DFT results

| crystal | case | method | remark | energy change on moving the defect from bulk RuAl to the boundary (negative if energetically favourable) [eV] |
|---|---|---|---|---|
| diffusion of the Al self-interstitial along the coincidence interface of RuAl(110) with Ti-terminated TiN(111) | matched at 13:21 surface cells, rotated by 11.3°, TiN strained by 1.7% and -1.2% | r²SCAN | this method missed its lab check; an idealized interface; the defect's lowest form includes an antisite, and might come apart | -1.47 |